DFT results

rev-vdW-DF2 predicts that monoclinic V2ReS6 (space group Cm) (at the lattice parameters of Ta2ReS6) has an electronic DOS in a window of about ±0.2 eV centered on the Fermi energy of 0.447 states/eV per atom.